tetragonal platinum monoxide by r²SCAN -> ρ_calc 13.50 g cm⁻³, energy relative to competing phases 99 meV atom⁻¹, total density of states (TDOS) at E_F 0.18 per eV per atom; vs experiment: density 14.1 g/cm³
LuScAl2O6 in Pmn21 by r²SCAN with the gap of HSE06, with independent particles -> largest principal value of the long-wavelength refractive index n_∞ 1.93, effective single-oscillator energy 11.6 eV
Sc4Si7 in Pmm2 by PBEsol -> mean atomic volume 16.4 A^3/atom
Bi2TeS2 in R3m by r²SCAN's bands fitted to HSE06's (with spin-orbit coupling) -> band gap used in the calculation (HSE06 with spin-orbit coupling) 0.31 eV
barium iridium boride (BaIr4B4) in P42/n by r²SCAN -> ρ_calc 13.03 g cm⁻³, energy relative to competing phases 39 meV atom⁻¹, cohesive energy E_c 6.59 eV/atom, total density of states (TDOS) at E_F 0.47 per eV per atom
CmVO4 in I41/amd by r²SCAN+U -> mean atomic volume 14.3 A^3/atom
RbRu(CN)3 in Fm-3m by r²SCAN+rVV10 -> mean atomic volume 17.3 A^3/atom
potassium cobalt iridium telluride (KCoIr2Te8) in P-1 by r²SCAN -> formation enthalpy -0.36 eV/atom
YTaRu2Os2Sn2 in P-4m2 by r²SCAN -> G-modulus 113 GPa, E 286 GPa
dititanium carbide(111) in Fd-3m by r²SCAN -> surface energy σ 2.46 J m-2
yttrium silver oxide (YAgO2) in P63/mmc, temperature: 300 by Boltzmann equation in r²SCAN -> Tr(κ_L)/3 at 300 K from DFT (r2SCAN) and the Boltzmann transport equation 18.14 W/mK, κ_lat along the lowest-conductivity axis (T = 300 K, BTE, r²SCAN) 14.59 W/mK, κ_L anisotropy (max/min) at 300 K from the r²SCAN phonon BTE 1.73, mean relative phonon linewidth at 300 K (BTE, r2SCAN) 1.69 %, off-diagonal fraction κ_OD/κ_L at 300 K (BTE, r2SCAN) 0.98 %
ZnAlAsS in R3m by r²SCAN -> G-modulus 40 GPa, E 102 GPa
beta-calcium tetraborate by r²SCAN -> bulk modulus B 144 GPa
erbium tungsten boride (ErWB4) in Pbam by r²SCAN -> G-modulus 208 GPa, E 483 GPa
LaMgCo intermetallic in Cmcm by r²SCAN, for the best-conducting or the mean polarisation (remark: above a zero of ε1 at 1.24 eV that is too damped to count) -> first plasmon energy E_p (best-conducting or mean polarisation) 11.95 eV
potassium lithium phosphide (KLi2P9) in P1 by HSE06 -> calculated smallest direct band-gap energy E_g,dir 2.53 eV, ρ_calc 1.82 g cm⁻³, energy relative to competing phases 45 meV atom⁻¹